First-principles data

rVV10 predicts that HfTeS4 (C2/m) has an atomic volume of 24.1 Å3/atom.
SG4 gives Sr2ZnCd3Pb2Si2 (C2) an atomic volume of 24.8 Å3/atom.
r²SCAN+D3(BJ) gives In2Al5As6Sb (R3m) (-1.5% biaxial strain in the (0001) plane) an atomic volume of 24.3 Å3/atom.
PET-OMat-S (machine-learned potential) gives the lithium indium zirconium selenide LiInZrSe3 (P21/m) an atomic volume of 25.6 Å3/atom.
r2SCAN gives Sr3GeO5 (P-43m) (at 10 GPa) an atomic volume of 15.2 Å3/atom.
TM predicts that the hafnium silicide Hf2Si (I4/mcm) (-1% [110] uniaxial strain) has an atomic volume of 18.1 Å3/atom.
HSE06 gives the Ti-Cu compound TiCu2 (Cmcm) an atomic volume of 13.3 Å3/atom.
PBEsol gives Pb3SiCl2 (C2/m) (remark: doubtful: it relaxed to a cell whose proportions differ from the given one's by over 8%) an atomic volume of 28.7 Å3/atom.
WC predicts that SrO3 (Aea2) has an atomic volume of 14.2 Å3/atom.
PET-OMat-S (machine-learned potential) gives Hf2VC (P63/mmc) an atomic volume of 15.9 Å3/atom.
MS0 predicts that the potassium beryllium antimonide KBe4Sb3 (P4/mmm) has an atomic volume of 22.1 Å3/atom.
optB88-vdW gives the La-Au-Ga compound LaAuGa6 (P4/mmm) (10 GPa) an atomic volume of 18.2 Å3/atom.